{"formula": "(0 0 1) Au2Ho surface", "sg": "I4/mmm", "case": "4.5 Å thick", "xc": "DFT (PBEsol)", "calculated bandgap [eV]": 0.0}
{"formula": "Rb2CuTaSe4", "sg": "Fddd", "case": "(010) surface, 17.3 Å film", "xc": "DFT (PBEsol)", "electron affinity χ [eV]": 3.1}
{"formula": "CuSiF6 (copper silicofluoride)", "sg": "P-1", "xc": "DFT (PBEsol)", "atomic volume [Å^3/atom]": 11}
{"formula": "orthorhombic copper metagermanate", "case": "Zn substitutional on Cu, 1 out of 6", "xc": "r2SCAN+rVV10", "remark": "not the ground state; doubtful", "ΔE_sub [eV]": -1.7}
{"formula": "MnMoNb2V4", "sg": "Cmmm", "xc": "DFT (PBEsol)", "DOS near E_F (about ±0.4 eV) [states/eV per atom]": 1.007, "E_mix (ref. Nb6MoMn and V6MoMn, both Cmmm) [meV/atom]": 41.85}
{"formula": "AlCuIrPt", "sg": "F-43m", "case": "neutral Ir vacancy, supercell of 32 atoms", "xc": "r2SCAN meta-GGA", "DOS near E_F (about ±0.4 eV) [states/eV per atom]": 0.387}
{"formula": "CSiTi2 MAX phase", "case": "Ga substitutional on Si, 25% Ga doping", "xc": "r2SCAN meta-GGA", "DOS near E_F (about ±0.4 eV) [states/eV per atom]": 0.367}
{"formula": "KTaO3", "sg": "Pm-3m", "xc": "r2SCAN+D3(BJ)-ATM", "calculated widest gap in the density of states around E_F [eV]": 2.638, "calculated occupied-unoccupied gap [eV]": 2.638, "expt.": "band gap = 3.5 eV (perovskite)"}
{"formula": "KBa2BiO5", "sg": "Immm", "case": "(010) surface, 12.9 Å film", "xc": "HISS+SOC", "remark": "doubtful: it includes the strain energy of another functional's geometry", "specific surface energy [J m-2]": 0.7}
{"formula": "Mg3O7Zn4", "sg": "C2/m", "case": "neutral Zn vacancy (site 2 of 2), supercell of 28 atoms", "xc": "r2SCAN+D3(BJ)-ATM", "calculated widest gap in the density of states around E_F [eV]": 3.213, "calculated occupied-unoccupied gap [eV]": 0.000}
{"formula": "Sr4GeSeI2", "sg": "P2/m", "case": "neutral I vacancy (site 2 of 2), 32-atom cell", "xc": "HSE06 hybrid DFT", "remark": "doubtful: a hybrid seldom loses a moment, so this one has probably kept a false state from its start", "total spin magnetic moment of the cell [Bohr magnetons]": 0.000, "largest atomic spin magnetic moment [Bohr magnetons]": 0.000}
{"formula": "beta-sodium tetrahydridoborate", "sg": "P42/nmc", "xc": "BEEF-vdW", "formation enthalpy [eV per atom]": -0.3, "expt.": "NaBH4 (Fm-3m): formation enthalpy = -45.63 kcal/mol (298 K)"}
{"formula": "(11-20) Cu2LaSb2Sr surface", "sg": "P-3m1", "case": "8.8 Å thick", "xc": "r2SCAN+SOC", "remark": "doubtful: it includes the strain energy of another functional's geometry", "specific surface energy [J m-2]": 1.0}
{"formula": "(11-20) Sn2V surface", "sg": "P6422", "case": "11.3 Å thick", "xc": "r2SCAN meta-GGA", "remark": "doubtful", "E_vac − E_F [eV]": 4.1}
{"formula": "BaGe2Ni3", "sg": "P63/mmc", "case": "Ga substitutional on Ge, 1 out of 12", "xc": "r2SCAN meta-GGA", "lattice parameter a [Å]": 4.029, "unit-cell parameter c [Å]": 15.16, "mean distance between the dopant and its 4 nearest neighbours [Å]": 2.400, "relative variation of the volume per atom [%]": 0.172}
{"formula": "Co2HfSi2", "sg": "I4/mmm", "case": "Na substituting for Hf, 1 in 5", "xc": "OFR2", "remark": "doubtful: it includes the strain energy of another functional's geometry", "ΔE_sub [eV]": 2.5}
{"formula": "Au2CoCu3Sn6", "sg": "P3m1", "case": "Zn substitutional on Cu (next to 1 Co, 1 Cu and 6 Sn), 1 out of 9", "xc": "SevenNet-0 (machine-learned potential)", "ΔE_sub [eV]": -0.2}
{"formula": "(1 0 0) Au3Lu surface", "sg": "Pmmn", "case": "9.8 Å thick", "xc": "r2SCAN+rVV10", "remark": "doubtful", "DOS near E_F (about ±0.2 eV) [states/eV per atom]": 0.341}
{"formula": "PoHgSe2", "sg": "C2/m", "xc": "rVV10", "bulk modulus B [GPa]": 32}
{"formula": "Ir2MnNi6", "sg": "P-1", "xc": "MACE-MPA-0 (machine-learned potential)", "remark": "not the ground state", "atomic volume [Å^3/atom]": 12}
{"formula": "(0 1 0) Hg4MgTe5 surface", "sg": "R3m", "case": "4.6 Å thick", "xc": "AM05", "remark": "doubtful: it includes the strain energy of another functional's geometry", "specific surface energy [J m-2]": 0.2}
{"formula": "AsIn4NP2", "sg": "P1", "case": "Pb substitutional on In (site 3 of 4), 1 out of 16", "xc": "r2SCAN meta-GGA", "lattice parameter a [Å]": 4.093, "unit-cell edge length b [Å]": 7.029, "unit-cell parameter c [Å]": 7.031, "mean distance between the dopant and its 4 nearest neighbours [Å]": 2.665, "relative variation of the volume per atom [%]": 1.419}
{"formula": "(1 0 0) Fe2Pd3Pt4 surface", "sg": "C2/m", "case": "8.2 Å thick", "xc": "r2SCAN meta-GGA", "E_vac − E_F [eV]": 4.7}
{"formula": "Li2PbSnS2Se2", "sg": "C2", "case": "Sb substituting for S, 1 in 8", "xc": "HSE06 hybrid DFT", "calculated widest gap in the density of states around E_F [eV]": 0.844, "calculated occupied-unoccupied gap [eV]": 0.844, "total spin magnetic moment of the cell [Bohr magnetons]": 1, "largest atomic spin magnetic moment [Bohr magnetons]": 0.484}
{"formula": "(11-20) WC-type SeZr surface", "sg": "P-6m2", "case": "10.6 Å thick", "xc": "MS-PBEl", "E_vac − E_F [eV]": 3.2}
{"formula": "(0001) Ir3Sc4 surface", "sg": "R-3m", "case": "14.6 Å thick", "xc": "HSE06 hybrid DFT", "DOS near E_F (about ±0.2 eV) [states/eV per atom]": 0.547}
{"formula": "Se4SnTi", "sg": "C2/m", "case": "two-dimensional crystal, 1-layer", "xc": "HSE06+D3(BJ)", "calculated bandgap [eV]": 0.0}
{"formula": "UO2F2 (uranium difluoride dioxide)", "case": "two-dimensional crystal", "xc": "HSE06 hybrid DFT", "ionisation energy [eV]": 10.4}
{"formula": "fergusonite YNbO4", "sg": "C2/c", "case": "Ru substituting for Y, 1 in 4", "xc": "r2SCAN+rVV10", "total spin magnetic moment of the cell [Bohr magnetons]": 5, "largest atomic spin magnetic moment [Bohr magnetons]": 3.608}
{"formula": "MgI2 (magnesium diiodide)", "sg": "P3m1", "case": "two-dimensional crystal, 1-layer", "xc": "PET-OMAD-S+D3(BJ) (machine-learned potential)", "formation enthalpy [eV per atom]": -1.3}
{"formula": "CuF6Y", "sg": "R-3", "case": "Ag substitutional on Cu, 1 out of 4", "xc": "r2SCAN meta-GGA", "largest atomic spin magnetic moment [Bohr magnetons]": 1.268}
{"formula": "C3N2Ti8", "sg": "C2/m", "case": "neutral C vacancy (site 1 of 2), supercell of 26 atoms", "xc": "DFT-LDA", "DOS near E_F (about ±0.4 eV) [states/eV per atom]": 0.616}